Simulation summary

crystal & symmetry & functional & remark & magnetic moment per atom [μ_B/atom] \\
\hline
monoclinic Pd$_2$Au$_{10}$Sn$_3$ & No. 8 & DFT-r2SCAN & - & 0.00 \\
cubic La$_3$ThN$_4$ & No. 221 & DFT-r2SCAN & - & 0.00 \\
trigonal Ta$_5$Mo$_{10}$ZnGe$_5$C$_{12}$ & No. 157 & DFT-r2SCAN & - & 0.00 \\
tetragonal Ta$_8$W & No. 139 & r2SCAN+rVV10 & - & 0.00 \\
YMn3SnB & P6/mmm & DFT-r2SCAN & - & 1.17 \\
tetragonal BaPtSi$_3$ & No. 107 & DFT-r2SCAN & - & 0.00 \\
cubic Fe$_7$Ni$_{16}$B$_6$ & No. 216 & DFT-r2SCAN & - & 0.85 \\
tetragonal NaSr$_2$SbTe & No. 129 & r2SCAN+rVV10 & - & 0.00 \\
trigonal Hg$_3$WO$_5$ & No. 156 & DFT-r2SCAN & - & 0.00 \\
trigonal Pt$_4$Te$_7$ & No. 156 & r2SCAN+rVV10 & - & 0.00 \\
rhombohedral HgGeF$_6$ & No. 148 & DFT-r2SCAN & - & 0.00 \\
orthorhombic LaCo$_2$AsN & No. 63 & DFT-r2SCAN & - & 0.00 \\
Pt3Ag2Au4 & P-3m1 & r2SCAN+rVV10 & - & 0.00 \\
monoclinic ReBr$_3$ (trirhenium nonabromide) & No. 11 & r2SCAN+rVV10 & - & 0.00 \\
monoclinic AgMg$_8$Ni$_{15}$O$_{24}$ & No. 8 & r2SCAN+U & the magnetic order is undecided & 0.02 \\
rhombohedral Bi$_2$GeS$_4$ & No. 166 & r2SCAN+D4 & - & 0.00 \\
hexagonal Cu$_2$Ta$_3$S$_6$ & No. 194 & DFT-r2SCAN & - & 0.00 \\
trigonal Ca$_3$SbTe & No. 156 & r2SCAN+rVV10 & the magnetic order is undecided & 0.13 \\
tetragonal Mn$_2$Fe$_3$O$_2$ & No. 139 & DFT-r2SCAN & - & 2.49 \\
orthorhombic Nb$_2$Ge & No. 62 & DFT-r2SCAN & - & 0.00 \\
trigonal CsAuIn$_2$S$_4$ & No. 164 & r2SCAN+rVV10 & - & 0.00 \\
PtIr2O6 & P42/mnm & DFT-r2SCAN & - & 0.15 \\
triclinic Ca$_2$NiV$_2$O$_9$ & No. 2 & r2SCAN+U & the magnetic order is undecided & 0.07 \\
monoclinic Li$_4$Mg$_2$Mn$_2$Sc$_3$AlO$_{12}$ & No. 5 & r2SCAN+U & - & 0.00 \\
tetragonal BaLaPd$_6$ & No. 123 & DFT-r2SCAN & - & 0.00 \\
rhombohedral Ca$_2$SbI & No. 166 & r2SCAN+rVV10 & - & 0.00 \\
Zn2PtO4 & Cm & DFT-r2SCAN & - & 0.00 \\
Ni12In2AlTe2 & I4mm & DFT-r2SCAN & the magnetic order is undecided & 0.11 \\
trigonal Ta$_3$W$_4$C$_3$ & No. 164 & DFT-r2SCAN & - & 0.00 \\
hexagonal Pd$_6$Ge$_2$Te & No. 189 & r2SCAN+rVV10 & - & 0.00 \\
rhombohedral LiSb$_5$Te$_2$ & No. 166 & r2SCAN+D4 & - & 0.00 \\
Li6MgO4 & Fd-3m & DFT-r2SCAN & - & 0.00 \\